the Cu₃Al (021)/hexagonal Si₃N₄ (101̄0) interface was studied in r²SCAN+rVV10 (remark: this method failed a lab check: work of separation), where its W_sep equals 2.10 J m⁻².